DFT results

- slab model of the monoclinic ZrO₂ (111) surface (P21/c, free-standing, 3 cation layers), with 4 adsorbed H₂O per face in a 49 Å² surface unit cell: r²SCAN+rVV10 (remark: this method missed its lab check) surface energy (mean of both faces, relative to the crystal and free H2O at 0 K) -0.17 J/m², energy change from the bare film (per H2O taken up, negative if favorable) -1.321 eV
- slab model of the monoclinic HfO₂ (1̄01) surface (P21/c, free-standing, 8 cation layers), clean surface, 1×2 supercell: PBEsol on r²SCAN+rVV10 geometries (remark: not checked against measurements) surface energy (mean of both faces) 1.50 J/m², energy relative to the bulk monoclinic (P21/c) phase 405.1 meV per cation, magnitude of the difference between its faces' vacuum levels 0.00 eV
- a free-standing (-101) film of 8 cation layers cut from monoclinic (P21/c) Hf0.5Zr0.5O2, Hf and Zr in alternate planes, with 1 × (O replaced by 2 F) on each face per 35 Å² cell: r²SCAN on r²SCAN+rVV10 geometries (remark: not checked against measurements) surface energy (mean of both faces, relative to the crystal and free HF and H2O at 0 K) 0.24 J/m², energy relative to the bulk monoclinic (P21/c) phase and free HF and H2O at 0 K 66.2 meV per cation, energy change from the bare film (per O replaced by 2 F, taking up HF and giving off H2O, negative if favorable) -2.811 eV, magnitude of the difference between its faces' vacuum levels 0.00 eV